Simulation summary

According to HISS, Ag incorporated on the Si sublattice (Ag_{Si}) in 4H-SiC (at the h site of Si, total magnetic moment 2 μ_B for q = -1 and 1 μ_B for q = -2) (remark: the spin is unsure; such values missed their lab check) has a ΔE_rel at q = -1, initial geometry q = -2 of 0.30 eV, a Huang–Rhys S of the final charge state -1 after a vertical transition at the geometry of charge state -2 of 4.9, a ħΩ (charge -1, -1/-2 configuration coordinate) of 51 meV, a ΔE_rel at q = -2, initial geometry q = -1 of 0.31 eV, a Huang–Rhys S of the final charge state -2 after a vertical transition at the geometry of charge state -1 of 4.8 and a ħΩ (charge -2, -1/-2 configuration coordinate) of 54 meV.
At the r2SCAN+rVV10 level, one Ne atom in amorphous SiO2 of ordinary density, built by bond switching (at one cell's bottleneck, in a ring of 7 Si and 7 O atoms, centred 2.23 Å from the nearest atom of the undisturbed glass, closest contact Ne to O 2.44 Å, at the transition state) (remark: the glass is a bond-switching model) shows a highest harmonic frequency of the guest (host atoms fixed) of 270 cm^-1 and a 2nd highest harmonic normal-mode frequency of the gas species with the glass network fixed of 150 cm^-1.
At the r2SCAN+rVV10 level, the reaction O-H* + MoF6 → O-MoF5* + HF on β-Si3N4(0001) surface terminated with 6.0 OH nm⁻² and 6.0 NH nm⁻² (1.50 nm² of surface per supercell) (remark: this method missed its lab check on barriers; includes a surface proton's move; the slab has a lower form) shows an energy barrier with respect to the adsorbed state of 1.12 eV.
According to HSE06 (relaxed in HSE06), a substitutional fluorine impurity (F_O) in amorphous In-Ga-Zn-O of composition In:Ga:Zn = 4:1:1 (fourfold O site in the pristine host with Zn at 1.96 Å and In at 2.09, 2.14 and 2.20 Å, E_F = E_C, ½F2 and ½O2 as references) (remark: a learned potential made the glass; not checked against measurements; one site in one model) has an E_f (q = +1) of -1.21 eV and an E_f (q = -1) of 1.51 eV.
At the rev-vdW-DF2 level, an ordered monolayer of the thiol C11H24S (R-SH → RS* + H*, R = undecyl, H* on a surface anion) on adsorbate-free monoclinic HfO2(-111) surface (4.58 molecules/nm², 2 per cell) (remark: this kind of calculation missed its lab check; such changes were mostly too negative; protons moved, so the layer isn't quite the equation's product) shows a coating-induced work function change Δφ from the vacuum level shift under flat-band conditions of -0.82 eV.
At the r2SCAN + T-matrix and Boltzmann transport level, P incorporated on the Ga sublattice (P_{Ga}) in monoclinic Ga2O3 (orientational average, q = +2 defects at 1x10^20 cm^-3 on fourfold (tetrahedral) Ga sites, ignoring scattering from mobile carriers) (remark: this method missed its lab check on dopants that give free carriers; the defect's scattering is probably a little low) shows a phonon thermal conductivity k_ph at 300 K for a Casimir length of 20 nm of 5.21 W m-1 K-1, a phonon thermal conductivity k_ph at 300 K for a Casimir length of 100 nm of 8.26 W m-1 K-1 and a phonon thermal conductivity k_ph at 300 K for a Casimir length of 1000 nm of 12.7 W m-1 K-1.
At the B2GP-PLYP-D3(BJ)//ωB97X-D3(BJ) level, the gas-phase DI process e⁻ + NbCl5(PH3) → 2e⁻ + NbCl5⁺ + PH3 (remark: not checked against measurements) shows a thermodynamic threshold energy at 0 K of 10.84 eV.
At the vdW-DF2 level, GeCl4 on the bare TiN(100) surface (0.86 intact molecules per nm²) (remark: the same calculation in r2SCAN+rVV10 missed its lab check; partly dissociated, with a bond stretched by over 18%) shows an adsorption energy (negative if bound) of -4.65 eV.
At the r2SCAN meta-GGA level, the recoil ejection of CuF from the surface of clean Cu(111) surface after addition of 4.6 F/nm² (kick along the outward normal to the group CuF as a whole with ligands that it shared with its neighbours, which has 9 Cu-Cu and 2 F-Cu bonds to the surface and whose Cu lies 1.45 Å below the highest atom, 0.66 nm² cell at 0 K) shows a mean length of its Cu-Cu bonds to the surface (before the kick) of 2.52 Å, a mean length of its F-Cu bonds to the surface (before the kick) of 2.05 Å, a Cu-F bond length within the group (before the kick) of 2.09 Å, a pre-recoil total Bader charge of the fragment of -0.52 e, a Bader effective charge of the struck copper atom before momentum transfer of 0.19 e and a mean Bader charge ⟨q_Cu⟩ of its bonding partners before the recoil of 0.10 e.
According to r2SCAN+rVV10, Na adatom on a free-standing h-BN monolayer with a 21.8° 5-7 grain boundary with N-N bonds (where the adatom comes to rest from above, 2D periodic sheet model with 96 atoms) (remark: the cell has a second, opposite boundary) has an ε_HOMO relative to E_vac on the atom's side of -3.13 eV and a bottom empty electronic level, measured from the vacuum level on the side where the atom sits of -2.11 eV.
According to rev-vdW-DF2, loss of one H from BH2OC(CF3)(CHC(CF3)(O))* to form BHOC(CF3)(CHC(CF3)(O))* and H* on rhodium (211) (remark: this method missed its lab check) has an activation energy from the adsorbed reactant of 0.18 eV and a TS energy vs. gas-phase reactant of -2.70 eV.
At the RPBE on r2SCAN+rVV10 geometries level, one Pb atom on free-standing pristine hexagonal bilayer SiO2 (remark: the same calculation in r2SCAN+rVV10 missed its lab check) shows an E_ads at the most favorable site, referenced to the isolated atom, positive for binding of -0.07 eV and a penetration transition-state energy vs. free atom of 2.78 eV.
At the transition-state theory on rev-vdW-DF2//r2SCAN+rVV10 level, the reaction C4H9S* + H2O → BuSH + OH* at a full inhibitor layer of butanethiol (bound by BuSH + OH* → C4H9S* + H2O; 2.7 per nm²) on amorphous TiO2 surface with an OH density of 4.1 nm⁻² (surface cell area 1.46 nm², p = 10 Pa) (remark: r2SCAN+rVV10 missed its lab check on layers' densities and losses; one patch of a glass that a learned potential made) shows an activation energy of the reaction from the adsorbed state, from the local Arrhenius slope at 250 °C of 0.51 eV, a log k (base 10, k in s⁻¹) for the surface reaction from the adsorbed state at 250 °C of 7.6, a log10 of the reverse rate constant in s⁻¹ at 250 °C of 6.8, a −k_B d ln k_des/d(1/T) of the gaseous product at 250 °C of 0.75 eV, a log10 of the first-order rate constant for desorption of the gaseous product in s⁻¹ at 250 °C of 10.1 and a base-10 logarithm of the reactive sticking coefficient, 250 °C of -2.1.
According to rev-vdW-DF2, interstitial C inside the layer in free-standing monolayer 1T-SnS2 (remark: depends on the cell's size; the same atoms are lower as another defect; not checked against measurements) has a formation energy when neutral (from graphite) of 3.00 eV.
According to DD-RSH-CAM, Sb incorporated on the As sublattice (Sb_{As}) in GaAs has an only stable charge state of 0.00 e.
According to transition-state theory on rev-vdW-DF2//r2SCAN+rVV10, tetrakis(dimethylamido)hafnium adsorbed on a full inhibitor layer of 3-hexyne (bound by hexyne → C6H9* + H*; 2.6 per nm²), less one molecule per cell, on bare C54-TiSi2(001) (1.57 nm² cell, gas at 10 Pa) (remark: not checked against measurements; the slab has a lower form; with estimated vibrations) has a common logarithm of the fraction of sites occupied by the intact molecule at equilibrium at 250 °C, disregarding reactions of -4.8.
At the LAK on r2SCAN geometries level, a Zn atom (bonded to 4 O; 3.16 Å from the defect) at interstitial H (charge +1; as a hydroxyl; nearest metals Zn at 2.3 Å, In at 2.6 Å, In at 2.8 Å, In at 2.9 Å and Zn at 3.2 Å) in amorphous In-Zn oxide (In:Zn = 1:2) (remark: such values missed their lab check; a learned potential made the glass) shows a ⁶⁷Zn NMR quadrupolar coupling parameter C_Q of 21.1 MHz.
At the ωB97X-D3(BJ) level, gaseous AsCl2(NHtBu) (name: (tert-butylamino)dichloroarsine) shows a zero point energy (ZPE) of 3.876 eV.
At the r2SCAN+rVV10 level, 2L BN (parallel, Ab/Bc) (planes listed from the bottom, A/B/C for anions, vertical displacement field given as D/ε0, positive values point upward, atomic coordinates frozen) (remark: not checked against measurements) shows an out-of-plane electronic polarisability per unit area over ε_0 (gradient of the potential step against field) of 4.12 Å.
According to DLPNO-CCSD(T)/CBS//B3LYP-D4 plus ωB97M-V/SMD solvation with no outer waters, the aqueous equilibrium [Ga(H2O)6]³⁺ + Cl⁻ ⇌ [GaCl(H2O)5]²⁺ + H2O (remark: the same calculation in ωB97M-V/SMD missed its lab check; the method's mean absolute error on like measurements is 9.5 log units) has a log stability constant (log₁₀ K) at 25 °C of 13.5.
At the B3LYP-D4/C-PCM with no outer waters level, C5H9NO2 in aqueous solution (singlet, protonated at amine N; ligand, in any protonation state: L-prolinate) shows a harmonic frequency of the highest-energy normal mode of 3494 cm^-1.
At the detailed balance with unit sticking on RPBE//rev-vdW-DF2 level, Al(CH3CH(CH2)CH3)Cl2 fragment on the aluminum-terminated Al3Ti(110) surface (remark: the same calculation in rev-vdW-DF2 missed its lab check on binding energies) shows a base-10 logarithm of the desorption rate constant in s⁻¹ at 200 °C of 10.4, a base-10 logarithm of the desorption rate constant in s⁻¹ at 300 °C of 11.7 and a base-10 logarithm of the desorption rate constant in s⁻¹ at 400 °C of 12.6.
At the r2SCAN meta-GGA level, a vacancy of In in bixbyite In2O3 (Ia-3) (charge -3, on the In site with 6 O at 2.18 Å, atom: O with 3 In at 2.04 to 2.13 Å, 2.5 Å from the defect) shows a QTAIM atomic charge of O in the ground state of -1.26 e and a defect-induced change in the Bader charge on oxygen of 0.03 e.
According to scalar-relativistic CCSD(T), the N–Hg pair (neutral atoms, isolated) (lowest-energy state found, with respect to the isolated atoms) (remark: not checked against measurements) has a pair interaction energy at an interatomic distance of 1.1 Å of 39.27 eV, a pair interaction energy at an interatomic distance of 1.2 Å of 24.51 eV, a pair interaction energy at an interatomic distance of 1.3 Å of 15.26 eV, a pair interaction energy at an interatomic distance of 1.4 Å of 9.478 eV, a pair interaction energy at an interatomic distance of 1.5 Å of 5.944 eV and a pair interaction energy at an interatomic distance of 1.6 Å of 3.800 eV.
At the rev-vdW-DF2//r2SCAN+rVV10 level, the reaction [C2H3O2]* + Hf(OiPr)4 → OiPr* + [C2H3O2]Hf(OiPr)3* (Hf(OiPr)4 = tetraisopropoxohafnium) at a full inhibitor layer of acetic acid (bound by AcOH → C2H3O2* + ½ H2; 7.4 per nm²), less one molecule per cell, on bare W(110) slab (1.48 nm² of surface per supercell) (remark: not checked against measurements; from a constrained structure, not a true saddle) shows a ΔE_TS (vs. separated reactants) of 4.14 eV and an energy barrier with respect to the adsorbed state of 4.78 eV.
At the ωB97M-V/SMD//B3LYP-D4 with no outer waters level, the aqueous half-reaction [WO(OH)2(H2O)3]²⁺ + H⁺ + e⁻ ⇌ [WO(OH)(H2O)4]²⁺ (remark: this method missed its lab check; the method's mean absolute error on like measurements is 0.49 V) shows a standard redox potential (vs. SHE) of 0.15 V.
According to r2SCAN meta-GGA, an O atom (neighbours Ga at 1.83 Å (which has 4 O), Ga at 1.85 Å (3 O), Zn at 2.09 Å (5 O); 3.67 Å from the defect) at an O vacancy (charge +1; the missing O was bonded to 1 In and 3 Ga; nearest metals Ga at 2.0 Å, Ga at 2.3 Å, Ga at 2.4 Å, In at 2.5 Å and Ga at 3.7 Å) in amorphous InGaZnO4 (a-InGaZnO4) (remark: not checked against measurements; a learned potential made the glass; it may ionize in a larger cell; this form is never the stable one in HSE06) has a Fermi contact coupling A_iso of ¹⁷O of -53.3 MHz, a principal value of A(¹⁷O) with the smallest magnitude of -44.9 MHz, a principal value of A(¹⁷O) with the second-largest magnitude of -45.2 MHz and a largest-magnitude principal component of the oxygen-17 hyperfine interaction of -70.0 MHz.
At the ωB97X-D3(BJ) level, gaseous HfCl4(NH3)⁻ (doublet, anion of: amminetetrachlorohafnium) shows a zero point energy (ZPE) of 1.156 eV.
At the PBE0-D3(BJ)//ωB97X-D3(BJ) level, the electron-attachment-induced fragmentation of vapor-phase AsFBr into AsF⁻ and neutral Br (remark: not checked against measurements) shows a thermodynamic threshold energy at 0 K of 1.84 eV.
According to rev-vdW-DF2, Mo(N(CH3)2)4 adsorbed on Si-terminated tetragonal MoSi2(112) (remark: some starts fell apart, so it may be short-lived) has a minimum bond length from adsorbed-species nitrogen to surface silicon of 1.96 Å, a r_max(Mo–N), adsorbate-internal bonds of 2.15 Å and a r_max(C–N), adsorbate-internal bonds of 1.50 Å.
According to transition-state theory on r2SCAN-D4//PBE0-D3(BJ) with Lindemann falloff, the gas-phase reaction AlH2(dmap) → AlH(CH3N(CH2)CH2CH(CH3)O) + H2 (dmap: 1-dimethylamino-2-propoxide) (remark: the same calculation in ωB97M-V missed its lab check on main-group rates) has a log10 of the rate coefficient in s⁻¹ at 300 °C with N2 as bath gas at 100 Pa of -6.0.
At the r2SCAN with HSE06 band edges level, C on Al's site in zinc-blende AlAs (F-43m) (remark: this method missed its lab check) shows a donor level (+/0) above E_v of 1.25 eV, a donor level (+/0) below E_c of 0.84 eV, an acceptor level (0/−) above E_v of 1.70 eV and an acceptor level (0/−) below E_c of 0.39 eV.